Q: What does r²SCAN give for IrMnTi2 in P4/mmm, no. 123?
A: The shortest Ti–Mn bond length is 2.56 Å and the shortest Ti–Ir bond length is 2.68 Å.

Task: estimate the HSE result for Sr2NiBr6 in P21/c.
Answer: theoretical direct gap E_g^dir 3.72 eV

Q: What does r²SCAN give for AlNb5Ru6 in Immm, no. 71?
A: The interband part of Im ε(ω) at a photon energy of 3 eV is 27 and the interband part of Im ε(ω) at a photon energy of 5 eV is 14.

Q: What does r²SCAN give for Sr4CaMg5 in P4/mmm?
A: The Sr 4d partial density of states at the Fermi level per eV per Sr atom is 1.04 and the Ca 3d partial density of states at the Fermi level per eV per Ca atom is 0.86.

Task: estimate the r²SCAN result for Ba2MnPd3As4 in P-4m2.
Answer: mean atoms-in-molecules (AIM) basin volume for Ba 24.6 Å³, mean atoms-in-molecules (AIM) basin volume for Mn 14.4 Å³, mean atoms-in-molecules (AIM) basin volume for Pd 20.1 Å³ and mean atoms-in-molecules (AIM) basin volume for As 22.5 Å³

Task: estimate the r2SCAN + SOC result for ordered NaI0.8Cl0.2 in I4/mmm, no. 139.
Answer: SOC-induced valence-band spin splitting 0.00 meV, linear spin-splitting coefficient for holes 0.00 eV Å, spin splitting of the conduction band 0.00 meV and conduction-band spin-splitting constant α 0.00 eV Å

Q: What does r²SCAN give for O6Ra2SbTl in Fm-3m, no. 225?
A: The shortest Sb–O bond length is 2.00 Å, the shortest Tl–O bond length is 2.26 Å and the shortest Ra–O bond length is 3.01 Å.

Task: estimate the r²SCAN result for monoclinic CsHO4S.
Answer: convex hull distance ΔE_hull 0.0 meV per atom, atomisation energy per atom 4.15 eV per atom and ρ_calc 3.28 g/cm³
Measurements on it find a density of 3.352 g/cm³ (289 K).